{"compound": "UCuSb₂", "space_group": "P4/nmm", "system": "Co_Cu, 1 in every 8 substituted", "method": "GGA-PBEsol", "remark": "doubtful", "length of lattice vector a [Å]": 4.296, "unit cell dimension c [Å]": 9.220, "average nearest-neighbor distance at the 4-coordinate dopant site [Å]": 2.624, "relative change in mean atomic volume [%]": -0.755}
{"compound": "NbCo2Al3", "space_group": "P4/mmm", "method": "PBEsol+DMFT", "largest local d moment surviving at long times in the paramagnet [μ_B]": 0.218, "largest instantaneous d-shell magnetic moment [μ_B]": 1.716, "quasiparticle mass renormalization": 1.375}
{"compound": "(11-20) MgLaSc₂Pd₄ surface", "space_group": "R-3m", "system": "9.1 Å thick film", "method": "HSE", "remark": "doubtful: it includes the strain energy of another functional's geometry", "surface energy per unit area [J/m²]": 1.15}
{"compound": "Ba2PbF6", "space_group": "Immm", "system": "(100) surface, 8.6 Å film", "method": "r2SCAN+SOC", "remark": "doubtful: it includes the strain energy of another functional's geometry", "surface energy per unit area [J/m²]": 0.42}